First-principles data

Calculations on CsAuH$_2$ (R-3m) with PET-MAD-S 1.6 (machine-learned potential) (remark: doubtful: it relaxed to a cell whose proportions differ from the given one's by over 8%) yield a shear modulus (Hill average) of 7.86 GPa, a Young's modulus (Hill average) of 19.03 GPa, an elastic constant C11 of 20.97 GPa, an elastic constant C12 of 9.18 GPa, an elastic constant C13 of 3.17 GPa and an elastic constant C33 of 25.58 GPa.

Calculations on Na$_2$PbGeTe$_3$Se (Cm) with PBEsol yield a hole mass (harmonic mean over directions) of 0.386 m_e, a shear modulus (Hill average) of 5.95 GPa, a Young's modulus (Hill average) of 16.48 GPa, a highest zone-centre vibration of the computed cell of 251.2 cm⁻¹, an energy of mixing from Na2PbGeSe4 and Na2PbGeTe4 in the Cm structure of -2.122 meV/atom and a Poisson's ratio (Hill average) of 0.385.